- RbBe2BO3F2 (R32): AM05 electron effective mass m* 0.55 mₑ
- Cr1 La2 O6 (I-42m, #121): DFT-PBE (remark: doubtful) electron effective mass m* 1.56 mₑ
- ordered Hf0.5Zr0.5O2 (Pc, #7), pressurized to 4.5 GPa: DFT-r2SCAN electron effective mass m* 1.41 mₑ
- Bi1 Ca2 Nb1 O6 (Amm2, #38): r²SCAN+rVV10 electron effective mass m* 0.79 mₑ
- N4 Pb1 Si2 (P21/m, #11): RPBE electron effective mass m* 0.42 mₑ
- O3 Si1 Zn1 (Imm2, #44), relaxed from the Imm2 structure: PBEsol+U electron effective mass m* 0.35 mₑ
- CuSbBr4, sheet: AM05 electron effective mass m* 0.37 mₑ
- Be1 S5 Zn4 (I-4m2, #119): vdW-DF-cx electron effective mass m* 0.21 mₑ
- ordered CdS0.5Se0.5 (I212121, #24), (001)-plane biaxial strain: +2%: DFT (LDA) electron effective mass m* 0.05 mₑ
- ordered Hf0.5Zr0.5S2 (P-3m1, #164), -2.4% strain applied along the [1-100] axis: LDA (VWN) electron effective mass m* 0.46 mₑ
- zinc-blende GaN (F-43m, #216): PBE+SOC electron effective mass m* 0.16 mₑ [measured: electron mass = 0.15 m_e (zincblende, band edge)]
- In2 O3 (P3121, #152): DFT-PBEsol (remark: doubtful: the gap is so narrow that the bands may be inverted) electron effective mass m* 0.13 mₑ [measured: In2 O3 (Ia-3): electron mass = 0.3 m_e (density-of-states)]
- Cd4Mg2SeS5 (P3m1): GLLB-SC electron effective mass m* 0.21 mₑ
- PbZnSSe (P3m1), at 4 GPa: DFT-PBE electron effective mass m* 0.69 mₑ
- Ge5 Si9 (Imm2, #44): DFT-PBEsol (remark: doubtful: the gap is so narrow that the bands may be inverted) electron effective mass m* 0.30 mₑ
- Ga8 Ge1 O16 Sn1 (P-1, #2), (010)-plane biaxial strain: -3%: SCAN electron effective mass m* 0.28 mₑ
- Cd2 Mg1 O4 Sn1 (Amm2, #38), -1% strain applied along the [010] axis: r²SCAN+D3(BJ) electron effective mass m* 0.37 mₑ
- Pb8Cd2S5Te5 (Cm), +1% uniaxial strain along [100]: DFT-r2SCAN electron effective mass m* 0.29 mₑ
- S5 Sr1 Zn4 (R-3m, #166): DFT-PBEsol electron effective mass m* 0.23 mₑ
- ordered Si0.75Ge0.25O2 (Pmmm, #47): r²SCAN+rVV10 electron effective mass m* 0.45 mₑ
- ordered ZnS0.2Te0.8 (R3m, #160): DFT (LDA) electron effective mass m* 0.12 mₑ
- S1 Se2 Zn3 (P3m1, #156), -0.5% strain applied along the [1-100] axis: GLLB-SC electron effective mass m* 0.15 mₑ
- ordered Cd0.6Zn0.4Se (R3m, #160): DFT-PBEsol electron effective mass m* 0.06 mₑ
- Cl4 F2 Zr3, 2D sheet, uniaxially strained in-plane by +0.75%, normal to a shortest lattice vector: DFT-PBEsol (remark: doubtful) electron effective mass m* 1.12 mₑ